First-principles data

[a collision-limit estimate on PBE0-D3(BJ)] gas-phase reaction Ta(iPr)Cl4 → TaCl4 + iPr (remark: not checked against measurements): log10 k∞ (s⁻¹), upper bound, 200 °C = -1.3, log10 k∞ (s⁻¹), upper bound, 300 °C = 2.3, log10 k∞ (s⁻¹), upper bound, 400 °C = 4.8
[a collision-limit estimate on PBE0-D3(BJ)] gas-phase reaction PbBr3 → PbBr2 + Br (remark: not checked against measurements): log10 k∞ (s⁻¹), upper bound, 200 °C = 6.0, log10 k∞ (s⁻¹), upper bound, 300 °C = 7.8, log10 k∞ (s⁻¹), upper bound, 400 °C = 9.0
[a collision-limit estimate on CCSD(T)//PBE0-D3(BJ)] gas-phase reaction Sn(dmap)2 → Sn(dmap) + dmap, dmap: 1-dimethylamino-2-propoxo (remark: not checked against measurements): log10 k∞ (s⁻¹), upper bound, 200 °C = -23.5, log10 k∞ (s⁻¹), upper bound, 300 °C = -15.6, log10 k∞ (s⁻¹), upper bound, 400 °C = -10.0
[a collision-limit estimate on ωB97M(2)//PBE0-D3(BJ)] gas-phase reaction [InCl2(OEt)]2 → 2 InCl2(OEt) (remark: not checked against measurements): log10 k∞ (s⁻¹), upper bound, 200 °C = -6.9, log10 k∞ (s⁻¹), upper bound, 300 °C = -2.1, log10 k∞ (s⁻¹), upper bound, 400 °C = 1.2
[a collision-limit estimate on PBE0-D3(BJ)] the gas-phase reaction Ga(thd)3 → Ga(thd)2 + thd, thd: 2,2,6,6-tetramethyl-3,5-heptanedionato (remark: not checked against measurements): log10 k∞ (s⁻¹), upper bound, 200 °C = -23.0, log10 k∞ (s⁻¹), upper bound, 300 °C = -15.0, log10 k∞ (s⁻¹), upper bound, 400 °C = -9.4
[a collision-limit estimate on r2SCAN-D4//PBE0-D3(BJ)] gas-phase reaction [Be(OtBu)2]2 → 2 Be(OtBu)2 (remark: not checked against measurements): log10 k∞ (s⁻¹), upper bound, 200 °C = -3.2, log10 k∞ (s⁻¹), upper bound, 300 °C = 1.2, log10 k∞ (s⁻¹), upper bound, 400 °C = 4.3
[a collision-limit estimate on r2SCAN-D4//PBE0-D3(BJ)] the gas-phase reaction SbMe2(iPr) → SbMe2 + iPr (remark: not checked against measurements): log10 k∞ (s⁻¹), upper bound, 200 °C = -1.9, log10 k∞ (s⁻¹), upper bound, 300 °C = 1.9, log10 k∞ (s⁻¹), upper bound, 400 °C = 4.5
[a collision-limit estimate on PBE0-D3(BJ)] gas-phase reaction Re(CF3)(CO)5 → Re(CO)5 + CF3 (remark: not checked against measurements): log10 k∞ (s⁻¹), upper bound, 200 °C = -9.2, log10 k∞ (s⁻¹), upper bound, 300 °C = -4.3, log10 k∞ (s⁻¹), upper bound, 400 °C = -0.9
[a collision-limit estimate on ωB97M(2)//PBE0-D3(BJ)] the gas-phase reaction SeF2 → SeF + F (remark: not checked against measurements): log10 k∞ (s⁻¹), upper bound, 200 °C = -22.2, log10 k∞ (s⁻¹), upper bound, 300 °C = -15.5, log10 k∞ (s⁻¹), upper bound, 400 °C = -10.7
[a collision-limit estimate on ωB97M-V//PBE0-D3(BJ)] gas-phase reaction [AlCl2(OAc)]2 → 2 AlCl2(OAc) (remark: not checked against measurements): log10 k∞ (s⁻¹), upper bound, 200 °C = 3.1, log10 k∞ (s⁻¹), upper bound, 300 °C = 6.1, log10 k∞ (s⁻¹), upper bound, 400 °C = 8.1
[a collision-limit estimate on ωB97M-V//PBE0-D3(BJ)] gas-phase reaction [AgI]2 → 2 AgI (remark: not checked against measurements): log10 k∞ (s⁻¹), upper bound, 200 °C = -4.2, log10 k∞ (s⁻¹), upper bound, 300 °C = -0.5, log10 k∞ (s⁻¹), upper bound, 400 °C = 2.1
[a collision-limit estimate on r2SCAN-D4//PBE0-D3(BJ)] gas-phase reaction Hf(OMe)4(py) → Hf(OMe)4 + pyridine, py: pyridine (remark: not checked against measurements): log10 k∞ (s⁻¹), upper bound, 200 °C = 11.1, log10 k∞ (s⁻¹), upper bound, 300 °C = 12.3, log10 k∞ (s⁻¹), upper bound, 400 °C = 13.1